Task: estimate the LDA result for Ruddlesden-Popper Ca5Zr4O13 (stress-free) (remark: not checked against measurements).
Answer: energy difference from 4 perovskite CaZrO3 + 1 rock-salt CaO 277.1 meV per formula unit